Computed values

Q: What does r2SCAN+rVV10 give for calcium- and silicon-codoped wurtzite GaN, with 8.33% and 8.33% of cation sites occupied, respectively ((0001) film, -2% biaxial strain, one Ga$_{40}$Ca$_{4}$Si$_{4}$N$_{48}$ SQS, lowest-barrier unconstrained switching path found, 48 f.u.)?
A: The V/N$_{cation}$ at the transition state is 23.10 Å^3, the axial ratio c/a at the transition state is 1.728 and the calculated band gap E$_{g}$ (at the transition state) is 2.02 eV.

Q: What does r2SCAN+rVV10 give for Be-doped wurtzite ZnO with Be on 8.33% of cation sites (uniform switching path through layered-hexagonal, (0001) film, ε$_{biax}$ = -3%, one quasirandom Zn$_{44}$Be$_{4}$O$_{48}$ cell)?
A: The V/N$_{cation}$ at the transition state is 22.46 Å^3, the axial ratio c/a at the transition state is 1.771 and the calculated band gap E$_{g}$ (at the transition state) is 1.45 eV.

Task: estimate the r2SCAN+rVV10 result for Ce-doped antipolar orthorhombic Pbca ZrO$_{2}$ with 12.5% of the cation sites occupied by Ce (on a (111) polar-phase template at -2% epitaxial strain, in its own energetically favored orientation, one Zr$_{28}$Ce$_{4}$O$_{64}$ quasirandom configuration).
Answer: V per cation 33.97 Å^3 and mean of the two in-plane normal stresses (positive in tension) -6.6 GPa

Q: What does r2SCAN+rVV10 give for Sr/W co-substituted Pca2₁ ZrO$_{2}$ (Sr on 6.25% of cation sites, W on 6.25% of cation sites) (stress-free, one SQS (Zr$_{28}$Sr$_{2}$W$_{2}$O$_{64}$), homogeneous switching, polar layers become spacers and spacers become polar)?
A: The V/N$_{cation}$ at the transition state is 34.62 Å^3 and the calculated band gap E$_{g}$ (at the transition state) is 3.02 eV.